First-principles data

amorphous InGaZnO4 of low density (5.24 g/cm³), Zn atom (bonded to 4 O; 2.38 Å from the defect) at an O vacancy holding two H (charge +2; as one H on metal and a hydroxyl; the missing O was bonded to 2 Ga and 1 Zn; nearest metals Ga at 1.8 Å, Zn at 2.0 Å, Ga at 2.7 Å, Zn at 3.1 Å and Zn at 3.6 Å) | LAK on r2SCAN geometries (remark: such values missed their lab check; a learned potential made the glass) | quadrupole coupling C_Q of ⁶⁷Zn -29.7 MHz
amorphous In-Ga-Zn-O (In:Ga:Zn = 1:3:6), Zn atom (bonded to 4 O; to 5 O without the defect; 3.15 Å from the defect) at interstitial H (charge -1; as a hydroxyl; nearest metals Zn at 2.5 Å, Zn at 2.6 Å, Zn at 2.7 Å, Ga at 2.8 Å and Ga at 2.8 Å) | LAK on r2SCAN geometries (remark: such values missed their lab check; a learned potential made the glass; metals trap two of the electrons, and in HSE06 such forms are almost never as stable as charge +1) | quadrupole coupling C_Q of ⁶⁷Zn -16.3 MHz
amorphous In-Ga-Zn-O (In:Ga:Zn = 3:2:1), Zn atom (bonded to 5 O at 1.97 to 2.47 Å), quenched sample no. 2, free of defects | r²SCAN (remark: such values missed their lab check; a learned potential made the glass) | quadrupole coupling C_Q of ⁶⁷Zn 13.9 MHz | field-gradient asymmetry η 0.52
amorphous In-Ga-Zn-O (In:Ga:Zn = 1:3:2), Zn atom (bonded to 5 O at 1.92 to 2.24 Å), quenched sample no. 3, free of defects | r2SCAN with semicore states (remark: such values missed their lab check; a learned potential made the glass) | quadrupole coupling C_Q of ⁶⁷Zn 9.1 MHz
amorphous In-Ga-Zn-O (In:Ga:Zn = 2:1:1), Zn atom (bonded to 4 O at 1.89 to 2.05 Å), quenched sample no. 7, free of defects | r2SCAN with semicore states (remark: such values missed their lab check; a learned potential made the glass) | quadrupole coupling C_Q of ⁶⁷Zn 24.4 MHz
amorphous In-Zn oxide (In:Zn = 1:3), Zn atom (bonded to 4 O; 3.63 Å from the defect) at an O vacancy holding two H (charge +2; as one H on metal and a hydroxyl; the missing O was bonded to 1 In and 3 Zn; nearest metals Zn at 2.0 Å, Zn at 2.3 Å, Zn at 2.4 Å, In at 2.4 Å and Zn at 3.2 Å) | LAK on r2SCAN geometries (remark: such values missed their lab check; a learned potential made the glass) | quadrupole coupling C_Q of ⁶⁷Zn -17.8 MHz
amorphous In-Ga-Zn-O (In:Ga:Zn = 3:1:2), Zn atom (bonded to 4 O at 1.86 to 2.19 Å), quenched sample no. 7, free of defects | LAK on r2SCAN geometries (remark: such values missed their lab check; a learned potential made the glass) | quadrupole coupling C_Q of ⁶⁷Zn -32.9 MHz
amorphous In-Ga-Zn-O (In:Ga:Zn = 5:1:6), Zn atom (bonded to 5 O; 3.35 Å from the defect) at interstitial H (charge -1; as H on metal; nearest metals In at 1.9 Å, Zn at 1.9 Å, Zn at 3.0 Å, In at 3.1 Å and In at 3.3 Å) | HSE06 on r2SCAN geometries (remark: such values missed their lab check; a learned potential made the glass; usually not the lowest form at this charge; the sign means little, as η is near 1) | quadrupole coupling C_Q of ⁶⁷Zn -16.7 MHz
amorphous Ga-Zn-O with Ga:Zn = 1:5, Zn atom (bonded to 4 O; 2.49 Å from the defect) at an O vacancy holding two H (charge +2; as one H on metal and a hydroxyl; the missing O was bonded to 4 Zn; nearest metals Zn at 2.1 Å, Zn at 2.2 Å, Zn at 2.3 Å, Zn at 2.8 Å and Zn at 3.7 Å) | LAK on r2SCAN geometries (remark: such values missed their lab check; a learned potential made the glass) | quadrupole coupling C_Q of ⁶⁷Zn -15.5 MHz
amorphous In-Ga-Zn-O (In:Ga:Zn = 1:1:2), Zn atom (bonded to 4 O; 3.47 Å from the defect) at interstitial H (charge -1; as H on metal; nearest metals Zn at 1.7 Å, In at 2.1 Å, Zn at 2.3 Å, Ga at 2.6 Å and In at 3.2 Å) | LAK on r2SCAN geometries (remark: such values missed their lab check; a learned potential made the glass; usually not the lowest form at this charge) | quadrupole coupling C_Q of ⁶⁷Zn -16.6 MHz
amorphous In-Ga-Zn-O (In:Ga:Zn = 5:1:3), Zn atom (bonded to 4 O; 3.47 Å from the defect) at an O vacancy (charge +2; the missing O was bonded to 1 Ga and 2 Zn; nearest metals Zn at 2.4 Å, Zn at 2.5 Å, Ga at 2.7 Å, In at 2.9 Å and Ga at 3.4 Å) | r²SCAN (remark: such values missed their lab check; a learned potential made the glass) | quadrupole coupling C_Q of ⁶⁷Zn 32.5 MHz | field-gradient asymmetry η 0.61
amorphous In-Ga-Zn-O (In:Ga:Zn = 1:1:4), Zn atom (bonded to 5 O; 3.28 Å from the defect) at interstitial H (charge -1; as H on metal; nearest metals Zn at 1.7 Å, Zn at 1.8 Å, Zn at 2.2 Å, Zn at 2.7 Å and Zn at 2.9 Å) | LAK on r2SCAN geometries (remark: such values missed their lab check; a learned potential made the glass; usually not the lowest form at this charge) | quadrupole coupling C_Q of ⁶⁷Zn -19.2 MHz